TaMoN2 in Pmma / r2SCAN / formation energy: -0.80 eV per atom
HgCd2SSe2 in P3m1, No. 156, in the unit cell of HgZn2SSe2 / r²SCAN+D3(BJ)+SOC / calculated bandgap: 0.50 eV